Computed values

formula, case, functional, remark, result
"substrate-free TiO2 film (tetragonal rutile, P42/mnm) with (110) orientation and 4 layers of cations", "2×1 cell, with 2 × (O added as a peroxide) on each face per 38 Å² cell", HSE06 on r²SCAN+rVV10 geometries, not checked against measurements; the k-mesh can miss a band edge, electron affinity measured from the bulk EC to the mean of the two surface vacuum levels 5.15 eV
"P21/c ZrO2 with 12.5% of the cations replaced by Bi, charge-balanced by O vacancies at 3.12% site concentration", "stress-free, one quasi-random Zr28Bi4O62 cell", r²SCAN+rVV10, the monoclinic phase is strongly distorted, β angle 98.6 deg; volume/cation 36.37 Å3
the aqueous cleavage of the Ge-O bond of GeF3-OSiH3 (a cluster model of SiGe's oxide) by H2O2 (keeping its O-O bond), "3 further explicit waters, etchant at 1 mol/L, associative path", PBE0-D3(BJ)/SMD//B3LYP-D4, "this method missed its lab check; in ωB97M-V/SMD it lies below a neighboring minimum, so is no barrier from that side", free energy of the third activated complex (H transfer) relative to the sum of the individual reactant free energies at 25 °C -10.4 kJ/mol
amorphous In-Zn-O with In:Zn = 1:1, "O atom (bonded to 2 In and 2 Zn at 1.94 to 2.30 Å), defect-free, quenched sample 3", LAK on r²SCAN geometries, such values missed their lab check; a learned potential made the glass, oxygen-17 quadrupolar coupling C_Q 2.25 MHz
gas-phase dissociative electron attachment e⁻ + LaH(NHMe)2 → La(NHMe)2 + H⁻, -, ωB97M-V//ωB97X-D3(BJ), not checked against measurements, reaction threshold energy from thermochemistry at 0 K 2.25 eV
monoclinic P21/c phase of Hf0.75Zr0.25O2 with 6.25% uncompensated vacancies on the O sublattice, "stress-free, one quasi-random Hf24Zr8O60 cell", r²SCAN+rVV10, -, Hf effective coordination number 6.6; average bond distance of Hf to its bonded neighbors 2.126 Å; Zr effective coordination number 5.5; average bond distance of Zr to its bonded neighbors 2.128 Å; O effective coordination number 3.4; average bond distance of O to its bonded neighbors 2.127 Å
In2O3 in the amorphous phase, "In atom (neighbours O at 2.05, 2.10, 2.13, 2.15 and 2.27 Å; nearest metal In at 3.15 Å; 4.4 Å from the defect) at an O vacancy (charge +1; the missing O was bonded to 3 In; nearest metals In at 1.9 Å, In at 2.0 Å, In at 2.9 Å, In at 3.6 Å and In at 3.7 Å)", LAK on r²SCAN geometries, not checked against measurements; a learned potential made the glass; it may ionize in a larger cell; the isotropic part lacks core polarization; this form is never the stable one in HSE06, isotropic hyperfine constant A_iso of ¹¹⁵In 104 MHz; principal ¹¹⁵In hyperfine coupling constant of least magnitude 100 MHz; principal hyperfine parameter Aii of ¹¹⁵In (second largest in magnitude) 101 MHz; principal value of A(¹¹⁵In) with the largest magnitude 111 MHz
non-crystalline In–Ga–Zn oxide with [In]:[Ga]:[Zn] = 1:1:4, "O atom (bonded to 1 In and 2 Ga; 2.81 Å from the defect) at interstitial H (charge -1; as H on metal; nearest metals Zn at 1.6 Å, Zn at 1.7 Å, Zn at 2.9 Å, Ga at 3.2 Å and In at 3.5 Å)", r2SCAN, such values missed their lab check; a learned potential made the glass; usually not the lowest form at this charge; includes a lasting rearrangement of the glass, oxygen-17 quadrupolar coupling C_Q 4.83 MHz; asymmetry ηQ of the quadrupole coupling tensor 0.62